First-principles data

## AuBi<sub>2</sub>Sb (10-10) surface (R-3m, No. 166), 5.0 Å film
DFT-PBEsol results
work function: 3.79 eV

## Nb<sub>8</sub>V<sub>2</sub>Mo, film, in (100) orientation,, about 8 Å thick (on the ordered crystal's own axes), with Ti for the outermost V
mBEEF results
work function: 3.60 eV

## FePt<sub>2</sub>Ga (100) surface (I4/mmm, No. 139), 3.9 Å film
SCAN+rVV10 results
work function: 5.08 eV

## YAu2Al2 (I4/mmm), (100) surface, 10.2 Å film
r²SCAN+D3(BJ) results
work function: 4.38 eV

## Sc4SiSe3 (I4/mmm), (100) surface, 13.5 Å film
DFT (LDA) results
work function: 3.67 eV

## NbPt<sub>4</sub>Pd<sub>2</sub> (110) surface (C2/m, No. 12), 10.7 Å film
DFT-PBEsol results
work function: 5.17 eV

## MgTaPt<sub>2</sub> (110) surface (P4/mmm, No. 123), 10.1 Å film
DFT-r2SCAN results
work function: 4.51 eV

## ScVAu<sub>4</sub> (101) surface (P4/mmm, No. 123), 12.8 Å film
DFT-HSE06 results
work function: 4.57 eV